Computed values

Formula & Symmetry & Functional & Remark & Result \\
\hline
Ca4BaTe5 & I4/mmm & r²SCAN & - & hole eff. mass (directional harmonic avg.) 0.372 m_0 \\
trigonal RhBaSiO6 & P312 & GGA-PBEsol & doubtful; without LO-TO splitting & highest Γ-point phonon frequency 700 cm⁻¹ \\
monoclinic Zn2SrCs2S4 & C2/m & optB88-vdW & - & atomic volume 28.2 Å^3/atom \\
monoclinic CoFBr & P21/m & rVV10 & - & maximum local spin moment 2.491 μ_B \\
trigonal ordered Cd0.75Hg0.25Se & P3m1 & RS-DDH & - & calculated band gap Eg 0.91 eV \\
W2Mo2SeS7 & P1 & r2SCAN+D3(BJ) & doubtful & CBM effective mass 0.75 m_0 \\
rhombohedral V3ScO6 & R3 & GGA-PBEsol & - & formation enthalpy -2.60 eV atom⁻¹ \\
rhombohedral ordered HgS0.25Te0.75 & R3m & r²SCAN & - & atomic volume 33.0 Å^3/atom \\